Computed values

crystal & symmetry & method & E$_{form}$ [eV per atom] \\
\hline
Lu$_{2}$PdAg & P4/mmm, no. 123 & rev-vdW-DF2 & -0.6 \\